DFT results

Compound, Case, Theory, Remark, Outward kinetic energy left to the Si once it has escaped (estimated after a recoil of 31.97 eV) [eV], Outward kinetic energy left to the SiCl once it has escaped (estimated after a recoil of 42.04 eV) [eV]
"amorphous Si3N4 bearing NH2 and NH, reconstructed and then loaded with 0.9 HCl per square nanometre", "recoil ejection of SiCl from the surface, whole SiCl group kicked along the outward surface normal, 3 Si–N bonds to the surface, group's Si atom 2.31 Å below the topmost atom, 1.16 nm² cell, 0 K", r2SCAN molecular dynamics, not checked against measurements; a learned potential made the glass, 1.44, 24.92